Calculated properties

[HSEsol] Cs2CrF4 in I4/mmm (remark: not the ground state; doubtful): harmonic mean of the directional hole effective masses = 4.641 m₀
[PBEsol] RaMnTeO6 in #149, P = 6 GPa: harmonic mean of the directional hole effective masses = 2.811 m₀, largest local magnetic moment (spin contribution) = 2.649 μB, MCA energy (positive for easy-axis anisotropy) = -0.010 meV atom⁻¹, volumetric magnetocrystalline anisotropy Kmc (positive for easy axis, negative for easy plane) = -0.117 MJ/m³, mL (most magnetic element) = -0.025 μB
[r²SCAN+D3(BJ)] POBr3 in #31 (remark: doubtful): harmonic mean of the directional hole effective masses = 1.774 m₀
[rev-vdW-DF2] CaAg2C2O6 in #147 (remark: doubtful): harmonic mean of the directional hole effective masses = 2.220 m₀
[r²SCAN+rVV10+SOC] BaSrSbCl in #160: harmonic mean of the directional hole effective masses = 0.561 m₀
[r²SCAN] SrTiN2O8 in #15: harmonic mean of the directional hole effective masses = 1.616 m₀
[r²SCAN] ZrTi3O8 in Pm, +2.4% uniaxial strain along [010]: harmonic mean of the directional hole effective masses = 1.505 m₀, energy relative to the unstrained structure = 6.229 meV atom⁻¹, uniaxial stress (tension positive) = 7.008 GPa
[PBEsol] Sn3GeO8 in #47, -0.5% equibiaxial strain in (010): harmonic mean of the directional hole effective masses = 1.497 m₀, energy relative to the unstrained structure = 1.097 meV atom⁻¹, mean in-plane stress σ∥ (positive = tensile) = -2.624 GPa
[v2-sregTM] InAlB2P4 in #121: harmonic mean of the directional hole effective masses = 0.295 m₀
[PBEsol] Cs4AuI2Cl in #2, using the Rb4AuI2Cl cell parameters (remark: doubtful): harmonic mean of the directional hole effective masses = 1.378 m₀
[PBEsol+D3] SeBr3 in #8, using the TeBr3 cell parameters (remark: doubtful): harmonic mean of the directional hole effective masses = 3.079 m₀
[LAK] Sc2O2Se in #71: harmonic mean of the directional hole effective masses = 1.154 m₀
[LDA] PbH3BrClF in #62, P = 4 GPa: harmonic mean of the directional hole effective masses = 0.866 m₀
[LDA] PbSb2O6 in #162, +1.5% [1-100] uniaxial strain: harmonic mean of the directional hole effective masses = 0.680 m₀, energy relative to the unstrained structure = 1.437 meV atom⁻¹, uniaxial stress (tension positive) = 2.142 GPa
[PBEsol] CaSeO3 in #14, +1.5% equibiaxial strain in (010) (remark: doubtful): harmonic mean of the directional hole effective masses = 3.517 m₀
[LDA] V4Fe2NiPtSn4 in #82: harmonic mean of the directional hole effective masses = 1.293 m₀
[MS-PBEl] Ga2Te2ClBr in Cm: harmonic mean of the directional hole effective masses = 0.428 m₀
[optB88-vdW] LaAgO3 in #40: harmonic mean of the directional hole effective masses = 2.579 m₀
[vdW-DF-C09] alpha-quartz SiO2 in P3221, +3% shear strain between [0001] and [11-20]: harmonic mean of the directional hole effective masses = 2.761 m₀
[TASK] Sn2H7N3O2 in P-1 (remark: doubtful): harmonic mean of the directional hole effective masses = 1.726 m₀
[GLLB-SC] CS2 in #166: harmonic mean of the directional hole effective masses = 1.510 m₀
[PBEsol] Pb2Hg2SSe3 in #156: harmonic mean of the directional hole effective masses = 0.513 m₀
[r²SCAN] Ag2CO3 in #11, +2% [001] uniaxial strain (remark: doubtful): harmonic mean of the directional hole effective masses = 1.139 m₀
[vdW-DF-cx] SbCl5 in P63/mmc (remark: doubtful): harmonic mean of the directional hole effective masses = 4.784 m₀